With PBEsol, we obtain for In$_2$PAs [P$\bar{4}$m2] a volume of 27 Å³ per atom.

Calculations on ZnNi$_2$Sb [Fm$\bar{3}$m] (lattice parameters set to MgNi$_2$Sb values) with OFR2 yield a computed band gap of 0.0 eV.